Compound & Case & Functional & Electronic density of states near the Fermi level (within about 0.4 eV) [states/eV per atom] \\
\hline
L12 NbIr$_{3}$ & magnesium incorporated on the iridium sublattice (MgIr), 1/24 substitution & HISS & 0.232 \\